When a Cd-on-Ga substitution in GaAs (gallium(III) arsenide) (net charge -1 per defect, number density 1 x 10^20/cm^3, scattering by free charge carriers excluded) is calculated with HSE06 (partly with r²SCAN force constants) + T-matrix and Boltzmann transport (remark: the same calculation in r2SCAN missed its lab check on dopants that give free carriers; the defect's scattering is probably a little low), the average phonon-defect scattering rate at 0.5 THz is 0.017 ns⁻¹, the average phonon-defect scattering rate at 1 THz is 0.49 ns⁻¹, the average phonon-defect scattering rate at 1.5 THz is 21 ns⁻¹, the average phonon-defect scattering rate at 2 THz is 66 ns⁻¹, the average phonon-defect scattering rate at 3 THz is 40 ns⁻¹ and the average phonon-defect scattering rate at 4 THz is 2.2 ns⁻¹.